InGaZnO₄ (amorphous), O atom (of a hydroxyl; neighbours Zn at 2.07 Å (which has 5 O), In at 2.30 Å (5 O); H at 0.971 Å; 0.97 Å from the defect) at interstitial H (charge -1; as a hydroxyl; nearest metals Zn at 2.4 Å, Ga at 2.4 Å, Zn at 2.5 Å, In at 2.7 Å and In at 2.8 Å); LAK on r2SCAN geometries (remark: such values missed their lab check; a learned potential made the glass; metals trap two of the electrons, and in HSE06 such forms are almost never as stable as charge +1); C_Q (e²qQ/h) of ¹⁷O -6.34 MHz; asymmetry parameter of the nuclear quadrupole interaction 0.47
amorphous In-Ga-Zn oxide (In:Ga:Zn = 1:1:2), O atom (of a hydroxyl; neighbours Ga at 1.88 Å (which has 4 O), Zn at 2.04 Å (4 O); H at 0.981 Å; 0.98 Å from the defect) at interstitial H (charge +1; as a hydroxyl; nearest metals Ga at 2.3 Å, Zn at 2.4 Å, Ga at 2.7 Å, Zn at 2.9 Å and Ga at 3.6 Å); r2SCAN meta-GGA (remark: such values missed their lab check; a learned potential made the glass); C_Q (e²qQ/h) of ¹⁷O 7.35 MHz; asymmetry parameter of the nuclear quadrupole interaction 0.57